When NbTaAl2O8 [Cm] ((001) in-plane biaxial strain of +1.5%) is calculated with HSE06@PBE, the calculated band gap is 5.6 eV. When H12CuPbN2O6 [P-1] is calculated with rev-vdW-DF2, the net magnetic moment μ is 0.0 μB per atom.